* Hg2Zn2STe3 in Pmmm: LDA (remark: doubtful: it includes the strain energy of another functional's geometry) formation energy -0.08 eV/atom
* PtPdGe2S6 in No. 8: r²SCAN-L (remark: doubtful: it includes the strain energy of another functional's geometry) formation energy -0.43 eV/atom
* Ti2In2O7 in No. 12: PBEsol formation energy -2.45 eV/atom
* ZnAgCaSi2 in No. 119: mBEEF formation energy -0.28 eV/atom
* AuPtK5O2 in No. 123: revTPSS formation energy -0.63 eV/atom
* monoclinic Co2NiSe4 in No. 12: r2SCAN formation energy -0.30 eV/atom
* PtZnF6 in No. 163: PBEsol formation energy -1.71 eV/atom
* RuNi6Cu in P4/mmm: LDA (remark: doubtful: it includes the strain energy of another functional's geometry) formation energy 0.07 eV/atom
* CuSbSe in Pmn21: MACE-MPA-0 (machine-learned potential) formation energy -0.09 eV/atom
* PbLa4AsTe2 in No. 10: LDA (remark: doubtful: it includes the strain energy of another functional's geometry) formation energy -1.39 eV/atom
* In2HgO4 in No. 227: r²SCAN+D3(BJ) (remark: doubtful: it includes the strain energy of another functional's geometry) formation energy -1.47 eV/atom
* ZrCo2In in Fm-3m: OFR2 formation energy -0.31 eV/atom